Compound, System, Functional, Remark, Mean F-Al ICOHP for added F bonded to 1 Al [eV], Mean F-Al bond order (ICOBI) for added F bonded to 1 Al
"fluorinated α-Al2O3(0001), with 15.3 bridging F per nm², after adsorbing 5.8 HF per nm²", 1.37 nm² cell, r2SCAN+rVV10, "a rebuilt layer, which a real surface needn't reach; from a provisional projection", -6.71, 0.50